AlN, Fe on the Al site (FeAl), q = -1, spin state 2S = 4 by hybrid DFT (HSE06) => distance from Fe to N (the 3 nearest N) 2.02 Å, stretching force constant between Fe and N (the 3 nearest N) 6.6 eV/Å², distance from Fe to N (the 4th nearest N) 2.05 Å, stretching force constant between Fe and N (the 4th nearest N) 5.4 eV/Å²